When a neutral Ta-on-In antisite in InTaO4 (I41md) (24-atom cell) is calculated with SCAN (remark: doubtful: the moment doesn't fit the electron count, so bands are partly filled on this k-mesh), the 589 nm reflectivity is 9.746 %, the refractive index at a wavelength of 589 nm is 1.904, the imaginary part of the refractive index at 589 nm is 0.070, the refractive index at a wavelength of 193 nm is 1.962 and the imaginary part of the refractive index at 193 nm is 1.479.
We ran PBEsol on Cd substituting for Cu in Ag2CuVTe4 (P-42m) (1 in 4) and found that its total spin moment per cell is 1 μB and its maximum local spin moment is 0.670 μB.
When vanadium replacing Ta in thoreaulite (SnTa2O6) (12.5% V-doped) is calculated with GW (G0W0@r²SCAN), the calculated maximum bandgap in the neighbourhood of the Fermi energy is 2.853 eV and the calculated energy separation between the highest filled and lowest empty states is 2.853 eV.
When NiCu3 (P4/mmm) is calculated with PBEsol, the density of states within about 0.2 eV of the Fermi energy is 0.587 states/eV per atom and the mean magnitude of the group velocity on the Fermi surface is 4.853 10⁵ m/s.
We ran PET-MAD-S 1.6 (machine-learned potential) on PdPt2F9 (P321) and found that its frequency of the highest optical mode at Γ in the computed cell is 552.7 cm⁻¹.
We ran PET-MAD-S 1.6 (machine-learned potential) on GaRaAs (P3m1) and found that its bulk modulus is 39 GPa.
We ran rMS-RPBEl on ThNa2K2O4 (C2/m) and found that its CBM effective mass is 0.62 m_0.
We ran PET-OMat-S (machine-learned potential) on Bi replacing Co in CoFe2Ge (F-43m) (1 out of 8) and found that its ΔE_sub is 4.8 eV.
When Cr3Mo5N8 (Pmm2) is calculated with PBEsol+DMFT, the max. long-lived d moment (PM state) is 0.531 μB and the maximum equal-time d-shell moment is 1.952 μB.
When Ge replacing Ni (site 1 of 3) in Ni2MgO4 (C2/m) (1 out of 8) is calculated with vdW-DF2, the spin polarization near the Fermi level is 74.28 %, the total spin moment per cell is 8 μB and the maximum local spin moment is 1.428 μB.
When the (1 0 1) surface plane of Co4Mn (I4/m) (8.7-Å-thick slab) is calculated with HISS, the net spin moment is 2.3 μB per atom.
When the (001) surface of LaPb (I41/amd) (22.1 Å film) is calculated with r2SCAN, the density of states within about 0.2 eV of the Fermi energy is 0.540 states/eV per atom.
When Fe4Co3Ni (Pmmm) is calculated with PBEsol, the average volume per atom is 11 Å³/atom.
When the (1 0 0) surface plane of Zn2WTi5 (I4/mmm) (11.3-Å-thick slab) is calculated with BLYP (remark: doubtful: it includes the strain energy of another functional's geometry), the surface energy is 1.6 J m-2.
We ran HISS on scandium dioxide (C2/m) and found that its calculated bandgap is 6.2 eV.
When Bi replacing Ge in zinc germanate (I41/amd) (1 out of 4) is calculated with HSE06 (remark: doubtful), the calculated maximum bandgap in the neighbourhood of the Fermi energy is 0.647 eV, the total spin moment per cell is 0.500 μB and the maximum local spin moment is 0.090 μB. In the lab, undoped Zn2GeO4 (willemite, R-3) shows a band gap of 4.6 eV.
When a neutral O vacancy (site 2 of 4) in Cu2ZnO4 (R3m) (28-atom cell) is calculated with GAM, the density of states within about 0.4 eV of the Fermi energy is 0.647 states/eV per atom.
We ran PBEsol on the (0 1 0) surface plane of Hf2N2O (P21/m) (6.8-Å-thick slab) and found that its IP is 4.4 eV.
We ran r²SCAN+SOC on Nb4GeC2Sb (P-6m2) and found that its density of states within about 0.2 eV of the Fermi energy is 0.500 states/eV per atom.
We ran SevenNet-l3i5 (machine-learned potential) on a neutral Ta monovacancy (site 2 of 4) in WTa4C2N3 (P3m1) (40-site supercell, all Δμ = 0 relative to the elemental phases) and found that its E_form is 3.1 eV.
When InZn6SrBa (P3m1) is calculated with PBEsol (remark: doubtful: the cell and its end members may not have kept one structure), the alloy formation enthalpy from the P-3m1 parent compounds Sr2Zn6In and Ba2Zn6In is 4.579 meV atom⁻¹.
We ran MEAM (force field) on V5Ni (Cmmm) (remark: without LO-TO splitting) and found that its highest Γ-point phonon frequency is 327 cm⁻¹.
We ran LDA on a (001) surface slab of RhTi (with a thickness of about 8 Å) and found that its density of states within about 0.2 eV of the Fermi energy is 0.863 states/eV per atom.
When Ca2Cu4GeAs3 (C222) is calculated with LDA, the density of states within about 0.4 eV of the Fermi energy is 0.283 states/eV per atom.